Computed values

## CaCuP (P6_3/mmc), V(Ca) (q = 0), 24 atoms per supercell
r2SCAN meta-GGA results
electronic DOS in a window of about ±0.4 eV centered on the Fermi energy: 0.201 states/eV per atom